Computed values

Q: What does r2SCAN give for MgZrPd2 (Cmmm)?
A: The longest Zr–X distance (X = first-shell neighbor) is 3.370 Å.

Task: estimate the PBEsol result for rhombohedral Na2InBiCl6 (R3, No. 146).
Answer: formation energy -1.32 eV per atom

Task: estimate the PBEsol result for hexagonal YLiO2 (P6_3/mmc, No. 194).
Answer: CBM effective mass 0.50 m_0

Task: estimate the r2SCAN result for V3MoC4 (I4/mmm).
Answer: electronic DOS in a window of about ±0.2 eV centered on the Fermi energy 0.545 states/eV per atom, VRH shear modulus G 221.3 GPa, E_VRH 542.5 GPa, C11 679.0 GPa, C12 153.8 GPa and C13 153.8 GPa

Task: estimate the BEEF-vdW result for HTT La2NiO4 (remark: not the ground state).
Answer: computed bandgap energy 0.00 eV
In experiments on it, the band gap is 4.0 eV (K2NiF4 type).

Task: estimate the MACE-MPA-0+D3(BJ) (machine-learned potential) result for cubic cesium hexabromobismuthate(III) (Cs3BiBr6) (Fm-3m, No. 225).
Answer: formation energy -1.64 eV per atom

Q: What does PBEsol give for tetragonal Li2PbNb2O7 (I4/mmm, No. 139)?
A: The computed bandgap energy is 1.57 eV.

Task: estimate the PBEsol+SOC result for Ag2UF6 (P-62m).
Answer: largest atomic spin magnetic moment 1.581 Bohr magnetons and largest absolute orbital contribution to an atom's magnetic moment 2.868 Bohr magnetons

Task: estimate the r2SCAN+rVV10 result for tetragonal NbCoSe2 (P-4m2, No. 115) ((001) plane strained biaxially by +1.2%).
Answer: V/N 21.5 Å3/atom

Q: What does r2SCAN give for tetragonal PdAuSb4 (P4/mmm, No. 123) (remark: without LO-TO splitting)?
A: The maximum zone-center phonon frequency (no LO-TO splitting) is 137 cm-1.

Q: What does revTPSS give for tetragonal KAlSe2 (I4/mcm, No. 140) ((001) plane strained biaxially by +1.2%)?
A: The median photon energy of the optical transitions is 6.154 eV, the total energy per atom referenced to zero strain is 1.171 meV atom⁻¹ and the average of the two in-plane principal stresses (tension taken as positive) is 0.601 GPa.

Task: estimate the r2SCAN result for monoclinic Ga4Al2P3As3 (Pm, No. 6).
Answer: d_min(As–first shell) 2.419 Å and longest As–X distance (X = first-shell neighbor) 2.455 Å

Q: What does PBEsol give for trigonal Ba3As2S8 (P-3m1, No. 164) (remark: without LO-TO splitting)?
A: The maximum zone-center phonon frequency (no LO-TO splitting) is 450 cm-1.

Q: What does PET-MAD-S 1.6 (machine-learned potential) give for rhombohedral GeSb3 (R-3m, No. 166)?
A: The formation energy is 0.12 eV per atom.

Task: estimate the r2SCAN+D3(BJ) result for tetragonal KCuC2 (P4/mmm, No. 123).
Answer: mh* (harmonic average over directions) 1.019 m_0

Task: estimate the PBEsol result for YAlCO (R-3m) (-0.8% uniaxial strain along [11-20]).
Answer: mh* (harmonic average over directions) 0.419 m_0, total energy per atom referenced to zero strain 0.749 meV atom⁻¹ and applied uniaxial stress (σ > 0 for tension) -2.179 GPa